First-principles data

With PBE+D3(BJ), we obtain for In2GaAlSb4 in R3m a volume per atom of 32.3 Å3/atom.